Simulation summary

According to AMSET without the carriers' screening of phonons (r2SCAN's bands fitted to HSE06's, with spin-orbit coupling), ZrOTe in P4/nmm has a polar optical phonon (POP) fraction of intrinsic hole scattering at 900 K of 87 %, an AMSET p-type PF_best/PF_worst at 900 K and the optimal doping for the best axis of 10.8, a maximum p-type power factor along the best axis at 900 K from AMSET of 47.3 μW/(cm K²), a σ (p = 10¹⁹ cm⁻³, 900 K, AMSET) of 25 S/cm and a hole drift mobility μ computed using AMSET at a carrier density of 10¹⁹ cm⁻³ and 900 K of 16 cm2/V·s.
According to AMSET without the carriers' screening of phonons (r2SCAN's bands fitted to HSE06's, with spin-orbit coupling), NbI2Cl2 in Immm, no. 71 has a polar optical phonon (POP) fraction of intrinsic hole scattering at 900 K of 95 %, an AMSET p-type PF_best/PF_worst at 900 K and the optimal doping for the best axis of 1.8, a maximum p-type power factor along the best axis at 900 K from AMSET of 3.6 μW/(cm K²), a σ (p = 10¹⁹ cm⁻³, 900 K, AMSET) of 1 S/cm and a hole drift mobility μ computed using AMSET at a carrier density of 10¹⁹ cm⁻³ and 900 K of 0.0 cm2/V·s.
At the AMSET without the carriers' screening of phonons (r2SCAN's bands fitted to HSE06's, with spin-orbit coupling) level, Mg3BN3 in P63/mmc shows a polar optical phonon (POP) fraction of intrinsic hole scattering at 900 K of 93 %, an AMSET p-type PF_best/PF_worst at 900 K and the optimal doping for the best axis of 82.4, a maximum p-type power factor along the best axis at 900 K from AMSET of 6.4 μW/(cm K²), a σ (p = 10¹⁹ cm⁻³, 900 K, AMSET) of 1 S/cm and a hole drift mobility μ computed using AMSET at a carrier density of 10¹⁹ cm⁻³ and 900 K of 1 cm2/V·s.
At the AMSET without the carriers' screening of phonons (r2SCAN's bands fitted to HSE06's, with spin-orbit coupling) level, chalcopyrite ZnSiP2 shows a polar optical phonon (POP) fraction of intrinsic hole scattering at 900 K of 86 %, an AMSET p-type PF_best/PF_worst at 900 K and the optimal doping for the best axis of 1.0, a maximum p-type power factor along the best axis at 900 K from AMSET of 58.6 μW/(cm K²), a σ (p = 10¹⁹ cm⁻³, 900 K, AMSET) of 47 S/cm and a hole drift mobility μ computed using AMSET at a carrier density of 10¹⁹ cm⁻³ and 900 K of 30 cm2/V·s.
According to AMSET without the carriers' screening of phonons (r2SCAN's bands fitted to HSE06's, with spin-orbit coupling), AgZn3InS5 in P1, no. 1 has a polar optical phonon (POP) fraction of intrinsic hole scattering at 900 K of 94 %, an AMSET p-type PF_best/PF_worst at 900 K and the optimal doping for the best axis of 2.3, a maximum p-type power factor along the best axis at 900 K from AMSET of 6.3 μW/(cm K²), a σ (p = 10¹⁹ cm⁻³, 900 K, AMSET) of 3 S/cm and a hole drift mobility μ computed using AMSET at a carrier density of 10¹⁹ cm⁻³ and 900 K of 2 cm2/V·s.
At the AMSET without the carriers' screening of phonons (r2SCAN's bands fitted to HSE06's, with spin-orbit coupling) level, Na2GeP2 in Ibam, no. 72 shows a polar optical phonon (POP) fraction of intrinsic hole scattering at 900 K of 93 %, an AMSET p-type PF_best/PF_worst at 900 K and the optimal doping for the best axis of 4.4, a maximum p-type power factor along the best axis at 900 K from AMSET of 6.4 μW/(cm K²), a σ (p = 10¹⁹ cm⁻³, 900 K, AMSET) of 2 S/cm and a hole drift mobility μ computed using AMSET at a carrier density of 10¹⁹ cm⁻³ and 900 K of 1 cm2/V·s.
At the AMSET without the carriers' screening of phonons (r2SCAN's bands fitted to HSE06's, with spin-orbit coupling) level, CaCd2O3 in Immm shows a polar optical phonon (POP) fraction of intrinsic hole scattering at 900 K of 98 %, an AMSET p-type PF_best/PF_worst at 900 K and the optimal doping for the best axis of 4.7, a maximum p-type power factor along the best axis at 900 K from AMSET of 23.4 μW/(cm K²), a σ (p = 10¹⁹ cm⁻³, 900 K, AMSET) of 2 S/cm and a hole drift mobility μ computed using AMSET at a carrier density of 10¹⁹ cm⁻³ and 900 K of 1 cm2/V·s.
At the AMSET without the carriers' screening of phonons (r2SCAN's bands fitted to HSE06's, with spin-orbit coupling) level, NaSrAs in P-62m, no. 189 shows a polar optical phonon (POP) fraction of intrinsic hole scattering at 900 K of 96 %, an AMSET p-type PF_best/PF_worst at 900 K and the optimal doping for the best axis of 14.3, a maximum p-type power factor along the best axis at 900 K from AMSET of 12.7 μW/(cm K²), a σ (p = 10¹⁹ cm⁻³, 900 K, AMSET) of 4 S/cm and a hole drift mobility μ computed using AMSET at a carrier density of 10¹⁹ cm⁻³ and 900 K of 2 cm2/V·s.
At the AMSET without the carriers' screening of phonons (r2SCAN's bands fitted to HSE06's, with spin-orbit coupling) level, Tl2Cu2HfS4 in C2/m, no. 12 shows a polar optical phonon (POP) fraction of intrinsic hole scattering at 900 K of 98 %, an AMSET p-type PF_best/PF_worst at 900 K and the optimal doping for the best axis of 2.2, a maximum p-type power factor along the best axis at 900 K from AMSET of 10.4 μW/(cm K²), a σ (p = 10¹⁹ cm⁻³, 900 K, AMSET) of 4 S/cm and a hole drift mobility μ computed using AMSET at a carrier density of 10¹⁹ cm⁻³ and 900 K of 2 cm2/V·s.
At the AMSET without the carriers' screening of phonons (r2SCAN's bands fitted to HSE06's, with spin-orbit coupling) level, TiGeO4 in Cmmm, no. 65 shows a polar optical phonon (POP) fraction of intrinsic hole scattering at 900 K of 100 %, an AMSET p-type PF_best/PF_worst at 900 K and the optimal doping for the best axis of 1.5, a maximum p-type power factor along the best axis at 900 K from AMSET of 3.6 μW/(cm K²), a σ (p = 10¹⁹ cm⁻³, 900 K, AMSET) of 2 S/cm and a hole drift mobility μ computed using AMSET at a carrier density of 10¹⁹ cm⁻³ and 900 K of 1 cm2/V·s.
At the AMSET without the carriers' screening of phonons (r2SCAN's bands fitted to HSE06's, with spin-orbit coupling) level, chalcopyrite MgSnAs2 in I-42d, no. 122 shows a polar optical phonon (POP) fraction of intrinsic hole scattering at 900 K of 87 %, an AMSET p-type PF_best/PF_worst at 900 K and the optimal doping for the best axis of 1.0, a maximum p-type power factor along the best axis at 900 K from AMSET of 30.3 μW/(cm K²), a σ (p = 10¹⁹ cm⁻³, 900 K, AMSET) of 35 S/cm and a hole drift mobility μ computed using AMSET at a carrier density of 10¹⁹ cm⁻³ and 900 K of 22 cm2/V·s.
At the AMSET without the carriers' screening of phonons (r2SCAN's bands fitted to HSE06's, with spin-orbit coupling) level, ordered Ga0.75Al0.25N in Pm, no. 6 shows a polar optical phonon (POP) fraction of intrinsic hole scattering at 900 K of 94 %, an AMSET p-type PF_best/PF_worst at 900 K and the optimal doping for the best axis of 1.1, a maximum p-type power factor along the best axis at 900 K from AMSET of 15.2 μW/(cm K²), a σ (p = 10¹⁹ cm⁻³, 900 K, AMSET) of 6 S/cm and a hole drift mobility μ computed using AMSET at a carrier density of 10¹⁹ cm⁻³ and 900 K of 4 cm2/V·s.
According to AMSET without the carriers' screening of phonons (r2SCAN's bands fitted to HSE06's, with spin-orbit coupling), double perovskite Ba2InTaO6 has a polar optical phonon (POP) fraction of intrinsic hole scattering at 900 K of 98 %, an AMSET p-type PF_best/PF_worst at 900 K and the optimal doping for the best axis of 1.0, a maximum p-type power factor along the best axis at 900 K from AMSET of 6.7 μW/(cm K²), a σ (p = 10¹⁹ cm⁻³, 900 K, AMSET) of 1 S/cm and a hole drift mobility μ computed using AMSET at a carrier density of 10¹⁹ cm⁻³ and 900 K of 1 cm2/V·s.
According to AMSET without the carriers' screening of phonons (r2SCAN's bands fitted to HSE06's, with spin-orbit coupling), ZrI2 in R3m, no. 160 has a polar optical phonon (POP) fraction of intrinsic hole scattering at 900 K of 33 %, an AMSET p-type PF_best/PF_worst at 900 K and the optimal doping for the best axis of 22.0, a maximum p-type power factor along the best axis at 900 K from AMSET of 111.8 μW/(cm K²), a σ (p = 10¹⁹ cm⁻³, 900 K, AMSET) of 196 S/cm and a hole drift mobility μ computed using AMSET at a carrier density of 10¹⁹ cm⁻³ and 900 K of 119 cm2/V·s.
According to AMSET without the carriers' screening of phonons (r2SCAN's bands fitted to HSE06's, with spin-orbit coupling), Ba2SbBr in R-3m, no. 166 has a polar optical phonon (POP) fraction of intrinsic hole scattering at 900 K of 95 %, an AMSET p-type PF_best/PF_worst at 900 K and the optimal doping for the best axis of 12.4, a maximum p-type power factor along the best axis at 900 K from AMSET of 2.2 μW/(cm K²), a σ (p = 10¹⁹ cm⁻³, 900 K, AMSET) of 1 S/cm and a hole drift mobility μ computed using AMSET at a carrier density of 10¹⁹ cm⁻³ and 900 K of 1 cm2/V·s.
According to AMSET without the carriers' screening of phonons (r2SCAN's bands fitted to HSE06's, with spin-orbit coupling), Ba3Sc(CO3)F7 in Cmcm, no. 63 has a polar optical phonon (POP) fraction of intrinsic hole scattering at 900 K of 81 %, an AMSET p-type PF_best/PF_worst at 900 K and the optimal doping for the best axis of 20.3, a maximum p-type power factor along the best axis at 900 K from AMSET of 0.1 μW/(cm K²), a σ (p = 10¹⁹ cm⁻³, 900 K, AMSET) of 0.00 S/cm and a hole drift mobility μ computed using AMSET at a carrier density of 10¹⁹ cm⁻³ and 900 K of 0.0 cm2/V·s.
At the AMSET without the carriers' screening of phonons (r2SCAN's bands fitted to HSE06's, with spin-orbit coupling) level, wurtzite MgSe shows a polar optical phonon (POP) fraction of intrinsic hole scattering at 900 K of 90 %, an AMSET p-type PF_best/PF_worst at 900 K and the optimal doping for the best axis of 1.2, a maximum p-type power factor along the best axis at 900 K from AMSET of 7.4 μW/(cm K²), a σ (p = 10¹⁹ cm⁻³, 900 K, AMSET) of 3 S/cm and a hole drift mobility μ computed using AMSET at a carrier density of 10¹⁹ cm⁻³ and 900 K of 2 cm2/V·s.
According to AMSET without the carriers' screening of phonons (r2SCAN's bands fitted to HSE06's, with spin-orbit coupling), MgZnSeS in P3m1, no. 156 has a polar optical phonon (POP) fraction of intrinsic hole scattering at 900 K of 93 %, an AMSET p-type PF_best/PF_worst at 900 K and the optimal doping for the best axis of 5.8, a maximum p-type power factor along the best axis at 900 K from AMSET of 10.5 μW/(cm K²), a σ (p = 10¹⁹ cm⁻³, 900 K, AMSET) of 7 S/cm and a hole drift mobility μ computed using AMSET at a carrier density of 10¹⁹ cm⁻³ and 900 K of 4 cm2/V·s.
At the AMSET without the carriers' screening of phonons (r2SCAN's bands fitted to HSE06's, with spin-orbit coupling) level, Sb2S3 in Pnma, no. 62 shows a polar optical phonon (POP) fraction of intrinsic hole scattering at 900 K of 95 %, an AMSET p-type PF_best/PF_worst at 900 K and the optimal doping for the best axis of 3.0, a maximum p-type power factor along the best axis at 900 K from AMSET of 6.4 μW/(cm K²), a σ (p = 10¹⁹ cm⁻³, 900 K, AMSET) of 6 S/cm and a hole drift mobility μ computed using AMSET at a carrier density of 10¹⁹ cm⁻³ and 900 K of 4 cm2/V·s.
At the AMSET without the carriers' screening of phonons (r2SCAN's bands fitted to HSE06's, with spin-orbit coupling) level, Bi(N3)3 in P-1, no. 2 shows a polar optical phonon (POP) fraction of intrinsic hole scattering at 900 K of 99 %, an AMSET p-type PF_best/PF_worst at 900 K and the optimal doping for the best axis of 2.4, a maximum p-type power factor along the best axis at 900 K from AMSET of 1.9 μW/(cm K²), a σ (p = 10¹⁹ cm⁻³, 900 K, AMSET) of 1 S/cm and a hole drift mobility μ computed using AMSET at a carrier density of 10¹⁹ cm⁻³ and 900 K of 1 cm2/V·s.
According to AMSET without the carriers' screening of phonons (r2SCAN's bands fitted to HSE06's, with spin-orbit coupling), CsYZnTe3 in Cmcm, no. 63 has a polar optical phonon (POP) fraction of intrinsic hole scattering at 900 K of 98 %, an AMSET p-type PF_best/PF_worst at 900 K and the optimal doping for the best axis of 10.1, a maximum p-type power factor along the best axis at 900 K from AMSET of 8.2 μW/(cm K²), a σ (p = 10¹⁹ cm⁻³, 900 K, AMSET) of 10 S/cm and a hole drift mobility μ computed using AMSET at a carrier density of 10¹⁹ cm⁻³ and 900 K of 6 cm2/V·s.
According to AMSET without the carriers' screening of phonons (r2SCAN's bands fitted to HSE06's, with spin-orbit coupling), LaAg3S3 in R-3, no. 148 has a polar optical phonon (POP) fraction of intrinsic hole scattering at 900 K of 97 %, an AMSET p-type PF_best/PF_worst at 900 K and the optimal doping for the best axis of 1.1, a maximum p-type power factor along the best axis at 900 K from AMSET of 7.0 μW/(cm K²), a σ (p = 10¹⁹ cm⁻³, 900 K, AMSET) of 3 S/cm and a hole drift mobility μ computed using AMSET at a carrier density of 10¹⁹ cm⁻³ and 900 K of 2 cm2/V·s.
At the AMSET without the carriers' screening of phonons (r2SCAN's bands fitted to HSE06's, with spin-orbit coupling) level, Mg2ZnSe2S in Cmc21, no. 36 shows a polar optical phonon (POP) fraction of intrinsic hole scattering at 900 K of 93 %, an AMSET p-type PF_best/PF_worst at 900 K and the optimal doping for the best axis of 1.4, a maximum p-type power factor along the best axis at 900 K from AMSET of 6.7 μW/(cm K²), a σ (p = 10¹⁹ cm⁻³, 900 K, AMSET) of 4 S/cm and a hole drift mobility μ computed using AMSET at a carrier density of 10¹⁹ cm⁻³ and 900 K of 2 cm2/V·s.
According to AMSET without the carriers' screening of phonons (r2SCAN's bands fitted to HSE06's, with spin-orbit coupling), TiNb3O6 in R-3, no. 148 has a polar optical phonon (POP) fraction of intrinsic hole scattering at 900 K of 94 %, an AMSET p-type PF_best/PF_worst at 900 K and the optimal doping for the best axis of 10.3, a maximum p-type power factor along the best axis at 900 K from AMSET of 4.9 μW/(cm K²), a σ (p = 10¹⁹ cm⁻³, 900 K, AMSET) of 2 S/cm and a hole drift mobility μ computed using AMSET at a carrier density of 10¹⁹ cm⁻³ and 900 K of 1 cm2/V·s.